DFT results

At the DFT (r2SCAN) level, orthorhombic SnIn5Ni2 in Amm2 shows a formation energy of -0.10 eV/atom.